DFT results

- LiCuGa₂Se₂S₂ [C2, no. 5]: DFT (r2SCAN) electron band mass 0.20 mₑ
- CaHfCl₆ [R3̄, no. 148]: DFT-LDA formation energy -2.40 eV atom⁻¹
- Sc₃As₂Se [P6₃/mmc, no. 194], uniaxially strained by -1.5% along [0001]: DFT (r2SCAN) average strain perpendicular to the loading direction 0.402 %
- Al₂TeO₆ [P3̄1m, no. 162]: hybrid DFT (HSE06) density ρ 5.577 g/cm³, ⟨dNN⟩ 1.890 Å, a 4.751 Å, unit-cell edge length c 4.227 Å, ⟨dNN⟩ (Te site, 6-fold coordination) 1.924 Å
- LaMnSiN [P4/nmm, no. 129], uniaxially strained by -1.2% along [001]: DFT-LDA DOS near EF (about ±0.2 eV) 0.434 states/eV per atom, spin polarisation of the electronic states near the Fermi level 31.00 %, maximum local spin moment 1.253 μ_B, MCA energy (positive for easy-axis anisotropy) 0.024 meV/atom, Ku 0.257 MJ/m³, atomic orbital magnetic moment (most magnetic element) 0.037 μ_B
- Li₂CaAg₂P₂ [R3̄m, no. 166], -0.8% (101̄0) biaxial strain: DFT (PBEsol) calculated VBM–CBM gap 0.00 eV
- HfSbTe4 [C2/m], C2/m order with 67% unlike pairs: TASK calculated VBM–CBM gap 0.00 eV
- V₂SiAs₂S₂ [P6̄m2, no. 187]: PET-MAD-S 1.6 (machine-learned potential) (remark: without LO-TO splitting) highest phonon wavenumber at q = 0 (without LO–TO splitting) 641 1/cm
- Ti2TaV3C4 [P-3m1], at 16 GPa: r²SCAN+rVV10 total magnetic moment per atom 0.22 Bohr magnetons per atom
- COSe [R3m]: HSE06+D3 calculated VBM–CBM gap 5.30 eV
- C₄H₂₄F₁₂N₁₂Zr₂ [P1̄, no. 2]: hybrid DFT (HSE06) (remark: doubtful: this method may have relaxed the cell to another structure than the given one) calculated VBM–CBM gap 6.84 eV
- Ba₂ScBiZr₂O₉ [Cmmm, no. 65]: hybrid DFT (HSE06) onset energy of strong light absorption (abs. coeff. 10/μm) 3.775 eV, 589 nm reflectivity 16.06 %, real refractive index (589 nm) 2.338, optical constant k at λ = 589 nm 0.000, real refractive index (193 nm) 2.299, optical constant k at λ = 193 nm 0.983
- GaIn₃AlN₅ [R3m, no. 160], fixed ScIn₃AlN₅ cell: DFT (r2SCAN) incompressibility 129 GPa
- tin carbide [P4̄m2, no. 115]: LAK formation energy 1.29 eV atom⁻¹
- W₄CoGaS₈ [F4̄3m, no. 216]: DFT (PBEsol) density ρ 7.901 g/cm³, ⟨dNN⟩ 2.217 Å, a 9.803 Å, ⟨dNN⟩ (W site, 6-fold coordination) 2.458 Å
- CFN [P4/nmm, no. 129]: r²SCAN+rVV10 cell volume per atom 16.5 Å^3/atom
- Zn2Hg2SeTe3 [P3m1]: hybrid DFT (HSE06) calculated VBM–CBM gap 0.39 eV
- TiMn4Al [F-43m], -4.5% biaxial strain in the (111) plane: DFT (r2SCAN) cell volume per atom 11.5 Å^3/atom
- SrCaFeH6 [F-43m]: SCAN formation energy -0.62 eV atom⁻¹
- SrPdAgAsSb [P4/nmm, no. 129], fixed SrPdCuAsSb cell: vdW-DF DOS near EF (about ±0.2 eV) 0.359 states/eV per atom
- zinc metasilicate [Ibam, no. 72], uniaxially strained by -2% along [001]: DD-r²SCANH calculated Eg (direct) 8.030 eV
- Sr₂Pd₃Ag₄ [Fmmm, no. 69]: MACE-MPA-0 (machine-learned potential) cell volume per atom 21.2 Å^3/atom
- fcc Ar [Fm-3m]: sX-LDA calculated Eg (direct) 9.721 eV [measured: band gap = 14.2 eV (fcc)]
- Sn₂CrTe₂F₂ [P4̄m2, no. 115]: DFT (r2SCAN) (remark: not the ground state) DOS near EF (about ±0.4 eV) 0.458 states/eV per atom, maximum local spin moment 3.823 μ_B